{"formula": "GaAg2AuLa4", "sg": "R-3m", "xc": "MVS", "DOS within ~0.2 eV of E_F [states/eV per atom]": 0.976}
{"formula": "Cu3Ag2Co3", "sg": "Cm", "case": "Vac_Cu[0] center (next to 3 Ag, 5 Co and 4 Cu), 24-atom host supercell", "xc": "vdW-DF2", "DOS within ~0.4 eV of E_F [states/eV per atom]": 1.050, "electron spin polarization in an energy window around E_F [%]": -70.22, "net magnetic moment of the simulation cell (spin only) [μ_B]": 15.05, "maximum site-projected spin moment [μ_B]": 1.734}